Computed values

crystal	space group	case	theory	result
Ge	#227	germanium recoil atom, PKA coordinated by 4 Ge, 144-atom supercell, 0 K, recoil direction [-1 0.19 0], 47° from the direction to a bonded neighbor, impact parameter 1.5 Å with the Ge atom 4.5 Å ahead, single trajectory, PKA energy 20.6 eV	r2SCAN molecular dynamics	number of vacant Ge sites left 1; number of atoms left out of place (interstitial, shifted or on another element's site) 1; number of atoms that took a like atom's site 3; final distance of the struck atom from its site 5.4 Å
SiGe	F-43m	recoiling Ge atom, bonded to 4 Si, 144-atom cell at 0 K, kicked along [-0.08 -1 -0.75], 33° from pointing at a bonded neighbour, on a line that passes 0.6 Å from the Ge atom 3.9 Å ahead, one trajectory after a recoil of 17.2 eV	r2SCAN molecular dynamics	number of vacant Ge sites left 0.00; number of vacant Si sites left 0.00; number of atoms left out of place (interstitial, shifted or on another element's site) 2; number of atoms that took a like atom's site 0.00; final distance of the struck atom from its site 1.2 Å